Calculated properties

Q: What does r2SCAN give for a pair made of a H interstitial defect and a N interstitial in 2H-AlN (charge 0)?
A: The Bader charge of one N atom 0.5 Å from the defect center is -1.27 e, the Bader charge of one N atom 1.7 Å from the defect center is -1.58 e, the Bader charge of one Al atom 1.9 Å from the defect center is 2.40 e, the Bader charge of one Al atom 2.0 Å from the defect center is 2.42 e, the Bader charge of one Al atom 2.4 Å from the defect center is 2.39 e and the Bader charge of one N atom 2.4 Å from the defect center is -2.38 e.